Simulation summary

Within DFT (LDA), AlIn$_{2}$GaO$_{6}$ (R3) is found to have a volume of 10.6 Å³/atom. Ti$_{3}$MoSi$_{3}$Ge (Pm) (+1.5% biaxial strain in the (001) plane) was studied in PET-MAD-S 1.6 (machine-learned potential), where its volume equals 15.0 Å³/atom.